Relaxed structures from a DFT study of the aqueous cleavage of the Si-C bond of Si(OH)F2-CH2SiH3 (a cluster model of SiC or SiCO) by water (helped by ethylenediamine); 3 further explicit waters

They can include metastable forms and fragments. Learned potentials proposed many of the starting structures.

The reactants' complex (3 C, 2 F, 22 H, 2 N, 5 O and 2 Si atoms, singlet), relaxed in B3LYP-D4 in a continuum of water:
36
pbc="F F F"
O 1.07 1.079 -0.493
Si 2.067 1.278 0.711
F 3.529 1.78 0.19
F 1.609 2.547 1.628
C 2.358 -0.149 1.843
Si 2.982 -1.74 1.072
O -1.594 -1.582 -2.347
N -1.9 -2.448 0.282
C -1.383 -1.469 1.248
C -1.998 -0.091 1.057
N -1.601 0.537 -0.23
O 0.194 3.269 -1.756
O 1.086 -0.744 -2.442
O -2.383 3.238 -0.838
H -1.848 -0.052 -1.043
H 3.08 0.162 2.62
H 1.408 -0.372 2.36
H 4.265 -1.514 0.357
H 1.999 -2.28 0.098
H 3.209 -2.77 2.119
H -1.685 -1.99 -1.439
H -0.642 -1.341 -2.419
H -1.418 -3.341 0.404
H 1.133 -0.079 -1.699
H -1.568 -1.768 2.295
H -0.292 -1.402 1.12
H -3.097 -0.145 1.085
H -1.667 0.579 1.863
H -2.044 1.469 -0.361
H 0.268 3.116 -2.71
H -2.89 -2.633 0.464
H -1.463 3.347 -1.192
H 0.559 2.443 -1.326
H 1.653 -1.475 -2.155
H -0.557 0.697 -0.28
H -2.436 3.843 -0.083

The products' complex (3 C, 2 F, 22 H, 2 N, 5 O and 2 Si atoms, singlet), relaxed in B3LYP-D4 in a continuum of water:
36
pbc="F F F"
O -1.011 1.44 0.1
Si -0.398 2.034 1.42
F -1.355 1.819 2.71
F -0.319 3.656 1.363
C -1.028 -1.924 2.001
Si 0.6 -2.009 2.916
O -1.158 2.373 -2.393
N 0.12 -0.651 -1.222
C 1.433 -0.459 -1.891
C 2.613 -0.494 -0.934
N 2.707 0.704 -0.084
O 1.055 1.472 1.85
O -3.26 0.042 -0.247
O -2.242 -0.18 -2.859
H -1.179 -0.926 1.563
H -1.869 -2.135 2.68
H -1.049 -2.662 1.182
H 1.746 -1.743 2.009
H 0.647 -1.026 4.03
H 0.796 -3.363 3.503
H -1.781 3.114 -2.433
H -1.103 2.127 -1.428
H 0.107 -1.511 -0.663
H -0.647 -0.716 -1.922
H 1.388 0.496 -2.433
H 1.544 -1.266 -2.628
H 2.537 -1.38 -0.284
H 3.52 -0.622 -1.55
H 2.818 1.534 -0.674
H 3.564 0.649 0.472
H -0.173 0.157 -0.604
H 1.649 1.116 1.089
H -3.176 -0.766 0.281
H -2.439 0.568 -0.036
H -2.738 -0.217 -2.009
H -1.918 0.749 -2.877

An intermediate (3 C, 2 F, 22 H, 2 N, 5 O and 2 Si atoms, singlet), relaxed in B3LYP-D4 in a continuum of water:
36
pbc="F F F"
O -1.711 1.65 1.353
Si -1.891 0.165 0.553
F -2.711 -0.471 1.95
F -0.97 0.89 -0.782
C -3.356 -0.145 -0.58
Si -3.275 -1.786 -1.465
O 2.369 1.215 1.908
N 1.761 1.165 -0.839
C 2.515 0.221 -1.708
C 2.443 -1.211 -1.207
N 1.069 -1.728 -1.205
O 0.466 3.224 1.735
O -0.721 -1.02 0.727
O 0.952 -0.977 2.837
H 1.906 2.133 -1.145
H -4.297 -0.127 -0.006
H -3.416 0.64 -1.352
H -2.043 -1.902 -2.29
H -3.283 -2.924 -0.507
H -4.436 -1.973 -2.381
H 2.069 1.11 0.165
H 1.734 1.968 1.969
H 0.274 -1.02 2.111
H 0.732 0.997 -0.855
H 2.103 0.304 -2.725
H 3.561 0.554 -1.73
H 3.119 -1.807 -1.846
H 2.837 -1.265 -0.179
H 1.076 -2.716 -0.944
H -2.142 1.649 2.221
H 0.648 3.717 0.921
H -0.328 2.668 1.526
H 0.676 -1.691 -2.149
H -0.064 -1.156 -0.023
H 1.886 0.447 2.297
H 0.448 -0.796 3.645

An intermediate (3 C, 2 F, 22 H, 2 N, 5 O and 2 Si atoms, singlet), relaxed in B3LYP-D4 in a continuum of water:
36
pbc="F F F"
O 1.054 0.127 0.294
Si 1.087 -1.501 0.266
F 2.632 -1.638 1.083
F -0.514 -1.523 -0.738
C 0.203 -2.46 1.626
Si -0.26 -1.403 3.091
O 2.32 1.595 2.053
N 0.963 1.518 -1.949
C -0.042 2.579 -1.668
C -1.341 1.996 -1.138
N -1.202 1.443 0.235
O 1.72 -2.31 -1.08
O -0.341 -0.679 -3.267
O -2.949 -0.867 0.116
H -0.293 0.835 0.328
H 0.867 -3.256 2.004
H -0.716 -2.941 1.256
H -0.926 -2.203 4.158
H 0.933 -0.764 3.71
H -1.203 -0.315 2.719
H 2.171 1.176 2.913
H 1.853 0.989 1.394
H 1.163 0.941 -1.058
H 1.837 1.919 -2.304
H 0.4 3.284 -0.949
H -0.248 3.119 -2.601
H -1.695 1.185 -1.788
H -2.108 2.782 -1.125
H -1.161 2.188 0.938
H 2.654 -2.527 -0.951
H 0.601 0.835 -2.647
H -3.167 -1.346 0.928
H 0.196 -1.307 -3.771
H -0.409 -1.069 -2.362
H -2.003 0.823 0.45
H -2.075 -1.227 -0.167
